We ran DFT (PBEsol) on asymmetric CSL boundary of fcc Cu with an H interstitial, Σ75, 52.2°, (3 4̄ 0)/(2 1̄1 10) (rank 78 among 151 sites, lowest MLIP energy first, solute density 1.04 nm⁻²) (remark: not checked against measurements) and found that its impurity segregation energy from the most stable site in the copper bulk (negative if the impurity is bound) is 0.05 eV.